Computed values

Q: What does GGA-PBEsol give for K incorporated on the Cs sublattice in Cs2AsBr5 (I4mm, tetragonal) (substitution level 1/8)?
A: The substitution energy is 0.37 eV.

Q: What does r2SCAN+rVV10 give for Co incorporated on the Ir sublattice in IrRh (R-3m, rhombohedral) (substitution level 1/16) (remark: doubtful: it includes the strain energy of another functional's geometry)?
A: The substitution energy is 0.15 eV.

Task: estimate the r2SCAN+SOC result for Ti incorporated on the Ge sublattice in Hf3Ge2 (P4/mbm, tetragonal) (substitution level 1/12) (remark: doubtful: it includes the strain energy of another functional's geometry).
Answer: substitution energy 2.71 eV

Task: estimate the r2SCAN+SOC result for Sb incorporated on the Sn sublattice in Rh7Sn (Fm-3m, cubic) (substitution level 1/4).
Answer: substitution energy 0.15 eV

Q: What does rVV10 give for Sn substituting for In in Cu2InBi2Se2O4 (I4/mmm) (1 in 4) (remark: doubtful: the cell's symmetry or starting geometry may have kept it from a lower structure)?
A: The substitution energy is 0.26 eV.

Task: estimate the r2SCAN+rVV10 result for Se incorporated on the Te sublattice (6-fold site) in hexagonal Sb2Te (P-3m1, trigonal) (substitution level 1/12) (remark: doubtful: it includes the strain energy of another functional's geometry).
Answer: substitution energy -0.22 eV

Q: What does SevenNet-l3i5 (machine-learned potential) give for Bi incorporated on the Zn sublattice (site 1 of 2) in Cd2Hg3Zn3S8 (P-4, tetragonal) (substitution level 1/6)?
A: The substitution energy is 1.67 eV.

Task: estimate the HSE result for Pd incorporated on the Mn sublattice in MnAl6 (Cmcm, orthorhombic) (substitution level 1/6).
Answer: substitution energy -2.48 eV

Q: What does GGA-PBEsol give for Ir incorporated on the Mg sublattice (4-fold site) in Mg2SiO4 (Cmc21, orthorhombic) (substitution level 1/12)?
A: The substitution energy is 7.36 eV.

Task: estimate the r2SCAN+rVV10 result for Cr incorporated on the In sublattice in CuAu-ordered CuInS2 (P-4m2, tetragonal) (substitution level 1/8).
Answer: substitution energy 0.42 eV

Task: estimate the LDA result for Ge substituting for As (next to 2 Ga and 2 In) in In3GaAs3Sb (Pmm2) (1 in 12) (remark: doubtful: it includes the strain energy of another functional's geometry).
Answer: substitution energy 0.84 eV

Task: estimate the GGA-PBEsol result for Si substituting for Al in TiMo6Al (Pm-3) (1 in 4).
Answer: substitution energy -0.42 eV

Task: estimate the r2SCAN+rVV10 result for Cd substituting for Pd (site 2 of 3) in PtPd5 (P-6m2) (1 in 45) (remark: doubtful: it includes the strain energy of another functional's geometry).
Answer: substitution energy -1.33 eV

Task: estimate the r²SCAN result for In substituting for Ge in ZnGeO3 (Pnma) (1 in 8).
Answer: substitution energy 2.42 eV

Task: estimate the LDA result for Re incorporated on the W sublattice in W2B (I4/mcm, tetragonal) (substitution level 1/16) (remark: doubtful: it includes the strain energy of another functional's geometry).
Answer: substitution energy 0.13 eV

Q: What does AM05 give for Ca incorporated on the Hf sublattice in Co2HfSi2 (I4/mmm, tetragonal) (substitution level 1/5) (remark: doubtful: it includes the strain energy of another functional's geometry)?
A: The substitution energy is 1.22 eV.